DFT results

hexagonal GaN, fluorine dopant on a nitrogen site, charge +1, spin 1/2, about Cs symmetry, nucleus: Ga with 3 N at 1.90 to 1.91 Å and 1 F at 2.07 Å, 3.44 Å from the atom with the most spin, mean of 2 alike
functional: hybrid DFT (HSE06)
remark: this charge is never the stable one; the isotropic part lacks core polarization
gallium-69 contact hyperfine constant: 56.2 MHz
⁶⁹Ga anisotropic hyperfine parameter b (A∥ = a + 2b): 9.14 MHz